Calculated properties

r2SCAN gives Nb₂VB₄ in Immm a calculated density of 6.709 g/cm3, an average nearest-neighbor distance ⟨dNN⟩ of 2.012 Å, a unit cell dimension a of 3.090 Å, a lattice parameter b of 3.229 Å, a unit cell dimension c of 13.89 Å and a mean bond length between the Nb site and its 7 nearest neighbours of 2.394 Å.